| formula | system | functional | remark | ε⊥^S (static, E ⊥ c) | static relative permittivity εr along c at constant strain |
|---|---|---|---|---|---|
| wurtzite AlN with Mg on 25% of the cation sites and Ta on 12.5% of the cation sites | (0001) film at -2% biaxial strain, one quasi-random Al30Mg12Ta6N48 cell | r2SCAN+rVV10 | not checked against measurements | 8.66 | 10.53 |